Crystal, Symmetry, System, Theory, Remark, Result
an extra Au atom in amorphous InGaZnO4, -, "charge +3, mean over cells' lowest sites", r²SCAN, this method missed its lab check; a learned potential made the glass, minimum interatomic distance to Au 1.99 Å
Si, Fd-3m, "Au on Si's site at the Frank partial of vacancy type, Burgers vector 1/3⟨111⟩, line along ⟨110⟩, fault plane (111), core structure: 5/7 ring, with every atom fourfold, one defect per 15.4 Å of line", r²SCAN, -, "distance between gold and its closest atom in the bulk, charge 0 2.42 Å; Löwdin atomic charge on Au in the bulk (q = 0) 0.69 e; Hirshfeld magnetic moment of Au in the bulk in charge state 0 0.56 Bohr magnetons; relaxation volume in the bulk, charge state 0 3.2 Å^3"
an extra Au atom in fluorosilicate glass (SiOF) with 7% F, -, "charge +3, mean over cells' lowest sites", r²SCAN, this method missed its lab check; the glass is a bond-switching model; charge or spin leaves the guest in some cells; an electronic state is unsure, minimum interatomic distance to Au 2.04 Å
Ag, Fm-3m, "Au on Ag's site at the 1/2⟨110⟩ edge dislocation, Burgers vector 1/2⟨110⟩, line along ⟨112⟩, glide plane (111), one defect per 9.9 Å of line", GGA-PBEsol, -, "bulk value of the shortest Au bond length 2.87 Å; q_Löwdin(Au), bulk 0.09 e"